First-principles data

BeMg3S4 (P-43m, No. 215) by PBEsol+D3 => computed electronic band gap 3.37 eV